{"formula": "Ni2Ge", "sg": "P-62m, hexagonal", "xc": "r²SCAN", "volume [Å³ per atom]": 12}
{"formula": "Fe7Pd2", "sg": "P-3m1", "xc": "EAM (force field)", "bulk modulus [GPa]": 183}
{"formula": "UAuCu4", "sg": "F-43m, cubic", "xc": "LDA", "density of states within about 0.2 eV of the Fermi level [states/eV per atom]": 1.996, "spin polarisation near the Fermi level [%]": 84.68, "largest spin moment on one atom [μB]": 1.258}
{"formula": "Sr2AgZn2Sb3", "sg": "P6_3/mmc, hexagonal", "case": "at 0.5 GPa", "xc": "vdW-DF2", "volume [Å³ per atom]": 31}
{"formula": "Pt3Ni4Sn", "sg": "C2/m", "xc": "r²SCAN", "density of states within about 0.2 eV of the Fermi level [states/eV per atom]": 1.207}
{"formula": "Ba2SnBi2", "sg": "Cmc2_1, orthorhombic", "xc": "SOGGA11", "remark": "doubtful: it includes the strain energy of another functional's geometry", "energy of formation [eV per atom]": -0.8}
{"formula": "TeBr", "sg": "C2/m, monoclinic", "case": "+3.38% shear strain between [010] and [100]", "xc": "HSE06@PBE", "theoretical smallest direct gap [eV]": 1.538}
{"formula": "CdMg5S5Se", "sg": "P3m1, trigonal", "xc": "PET-OMAD-S (machine-learned potential)", "elastic constant C44 [GPa]": 13.89, "Poisson's ratio (Hill average)": 0.372, "longitudinal speed of sound in a polycrystal [km/s]": 5.156, "transverse speed of sound in a polycrystal [km/s]": 2.325, "elastic Debye temperature [K]": 272.6}
{"formula": "CeMnCuGe2", "sg": "I-4m2", "xc": "r²SCAN", "remark": "doubtful: the cell isn't fully relaxed", "energy of formation [eV per atom]": -0.5}
{"formula": "Pb3SSe2", "sg": "C2/c, monoclinic", "xc": "PBEsol", "volume [Å³ per atom]": 27}
{"formula": "MnIrCuZn", "sg": "F-43m, cubic", "xc": "r²SCAN", "remark": "not the ground state", "density of states within about 0.2 eV of the Fermi level [states/eV per atom]": 0.387, "mean Fermi velocity [10⁵ m/s]": 6.362, "spin polarisation near the Fermi level [%]": -13.50, "largest spin moment on one atom [μB]": 3.724}
{"formula": "NdOI", "sg": "P4/nmm, tetragonal", "xc": "LDA+U+SOC", "largest spin moment on one atom [μB]": 2.787, "largest orbital moment on one atom, in size [μB]": 2.854}
{"formula": "ordered Lu2In0.5Ga0.5N", "sg": "P-6m2, hexagonal", "xc": "HSE06", "density of states within about 0.2 eV of the Fermi level [states/eV per atom]": 0.373, "shear modulus (Hill average) [GPa]": 70.50, "Young's modulus (Hill average) [GPa]": 172.1, "elastic constant C11 [GPa]": 195.2, "elastic constant C12 [GPa]": 52.84, "elastic constant C13 [GPa]": 57.03}
{"formula": "NbRh2Co", "sg": "Ama2, orthorhombic", "xc": "HSE12", "remark": "doubtful: the cells may be in different spin or electronic states, so their differences needn't come from the stated change", "volume [Å³ per atom]": 13}
{"formula": "Ag12Ga3Sn", "sg": "P4/mmm, tetragonal", "xc": "PBEsol", "density of states within about 0.4 eV of the Fermi level [states/eV per atom]": 0.312}
{"formula": "Ni3Ga", "sg": "I4/mmm, tetragonal", "xc": "MN12-L", "density of states within about 0.2 eV of the Fermi level [states/eV per atom]": 1.348, "mean Fermi velocity [10⁵ m/s]": 1.817}
{"formula": "La2AsSe", "sg": "Pmmn, orthorhombic", "xc": "r²SCAN", "density of states within about 0.4 eV of the Fermi level [states/eV per atom]": 0.420}
{"formula": "LaMn2GeSi", "sg": "I4mm, tetragonal", "case": "+1% biaxial strain in the (001) plane", "xc": "PBEsol+DMFT", "largest lasting moment of a d shell in the paramagnet [μB]": 2.183, "largest instantaneous moment of a d shell [μB]": 2.781}
{"formula": "Nb2RuMo", "sg": "P4/mmm, tetragonal", "xc": "r²SCAN", "bulk modulus [GPa]": 240}
{"formula": "NbMoGa6", "sg": "P4/mmm, tetragonal", "case": "on the lattice of NbMoAl6", "xc": "PBEsol+DMFT", "largest lasting moment of a d shell in the paramagnet [μB]": 0.564, "largest instantaneous moment of a d shell [μB]": 1.808, "mass enhancement of the quasiparticles": 1.673}
{"formula": "FeGeAl", "sg": "I4mm, tetragonal", "xc": "MGGAC", "density of states within about 0.2 eV of the Fermi level [states/eV per atom]": 0.183, "mean Fermi velocity [10⁵ m/s]": 5.599, "spin polarisation near the Fermi level [%]": 99.99, "largest spin moment on one atom [μB]": 1.346}
{"formula": "PdAuAg2Sn6", "sg": "P2, monoclinic", "case": "+0.8% uniaxial strain along [100]", "xc": "PBEsol", "density of states within about 0.2 eV of the Fermi level [states/eV per atom]": 0.404, "energy relative to the unstrained cell [meV/atom]": 0.180, "uniaxial stress, positive in tension [GPa]": 0.307}
{"formula": "PuCo3", "sg": "R-3m, rhombohedral", "case": "+1.5% biaxial strain in the (0001) plane", "xc": "PBEsol", "remark": "doubtful", "volume [Å³ per atom]": 14}
{"formula": "In4BiAs2Sb", "sg": "C2, monoclinic", "xc": "PBE0", "remark": "doubtful: it includes the strain energy of another functional's geometry", "energy relative to the P-4m2 order [meV/atom]": 1.224}